Computed values

Formula & System & Theory & Remark & Common logarithm of the forward reaction rate coefficient (per second, from the adsorbed state) at 250 °C \\
\hline
wurtzite CoO(0001) with 5.7 bridging OH per nm² (a model of cobalt's native oxide) & reaction Ru(tmm)(CO)3 → Ru(tmm)(CO)2* + CO (Ru(tmm)(CO)3 = tricarbonyl(trimethylenemethane)ruthenium) at a full inhibitor layer of butanethiol (bound by BuSH + OH* → C4H9S* + H2O; 5.7 per nm²), less one molecule per cell,, 1.40 nm² cell, gas at 10 Pa & transition-state theory on rev-vdW-DF2//r²SCAN+rVV10 & not checked against measurements; a higher saddle may lie on the way; this method nearly closes the oxide's gap; with estimated vibrations & -20.6 \\
non-crystalline HfO2 with 6.7 surface OH groups per square nanometer & reaction MoCp2H2 → MoH(C5H5)2* + H* (MoCp2H2 = bis(cyclopentadienyl)dihydridomolybdenum), 1.19 nm² periodic slab, gas held at 10 Pa & transition-state theory on rev-vdW-DF2//r²SCAN+rVV10 & this method missed its lab check on sticking probabilities; from a constrained structure, not a true saddle; one patch of a glass that a learned potential made; with estimated vibrations & -12.0 \\